Simulation summary

We ran transition-state theory on r²SCAN+rVV10 (no better than guessing on published processes) on the initial uptake of tricarbonyl(trimethylenemethane)ruthenium after the inhibitor acetic acid (100 Pa; a full layer wherever it stays) on disordered RuO2 layer on Ru(0001), with 3.8 OH per nm² (a model of ruthenium's native oxide) versus amorphous SiO2 with 4.1 OH per nm² (precursor at 10 Pa) (remark: this method missed its lab check on sticking probabilities; first steps on ideal surfaces, not a film's selectivity; one patch of a glass that a learned potential made; the reference surface relaxed to a lower form; the slab has a lower form; this approach missed its lab check on selectivity; uptake on SiO2 may be too high; uptake on oxidised Ru is rough) and found that its orders of magnitude in uptake-rate ratio, oxidized Ru over SiO2, at 150 °C is 6.7 and its orders of magnitude in uptake-rate ratio, oxidized Ru over SiO2, at 250 °C is 5.5.